Zr5In4Al (P4/mmm); r²SCAN; Im ε_inter at ħω = 0.5 eV 49; Im ε_inter at ħω = 0.75 eV 16; Im ε_inter at ħω = 1 eV 20; Im ε_inter at ħω = 1.25 eV 21; Im ε_inter at ħω = 1.5 eV 19; Im ε_inter at ħω = 2 eV 16
In4Sn2Bi5 (C2/m, #12); r2SCAN+rVV10; intensity reflection coefficient at 450 nm 72 %; intensity reflection coefficient at 550 nm 76 %; intensity reflection coefficient at 633 nm 77 %; intensity reflection coefficient at 650 nm 77 %
CaRu2Zn2C (P4/mmm); r²SCAN; mean imaginary part of the interband dielectric function from 800 to 2500 nm 29
La3PdC (C2/m, #12); r²SCAN; 2p orbital population per C atom (occupied states) 3.1; mean energy of the filled carbon 2p states measured from the Fermi level -1.83 eV
Sc6CoGa2 (P-62m, #189); r²SCAN; free-carrier plasma frequency 2.69 eV; r.m.s. Fermi speed 3.27 ×10⁵ m/s; ρ_0 × λ 24.8 ×10⁻¹⁶ Ω m²; min. plasma freq. 1.64 eV; maximum plasma frequency 4.05 eV; ρλ along the most favorable axis 12.1 ×10⁻¹⁶ Ω m²
CrMnCoSi (F-43m, #216); r²SCAN; intensity reflection coefficient at 450 nm 53 %; intensity reflection coefficient at 550 nm 47 %; intensity reflection coefficient at 633 nm 44 %; intensity reflection coefficient at 650 nm 44 %
YbPtIn4 (Cmcm, #63); r²SCAN (remark: metallic, and in good metals electrons carry most of the heat); bulk modulus divided by modulus of rigidity 2.48; compressional wave velocity 3.35 km/s; transverse sound velocity 1.72 km/s; mean sound speed 1.92 km/s; T_D 201 K; theoretical minimum κ_L 0.46 W m-1 K-1
Sr4SnTe5 (I4/mmm, #139); r2SCAN+rVV10; 5s orbital population per Sn atom (occupied states) 1.9; DOS-weighted average of E − E_VBM over occupied Sn 5s states -5.96 eV; 5p orbital population per Sn atom (occupied states) 1.8; 5s orbital population per Te atom (occupied states) 1.8; DOS-weighted average of E − E_VBM over occupied Te 5s states -10.48 eV; 5p orbital population per Te atom (occupied states) 5.2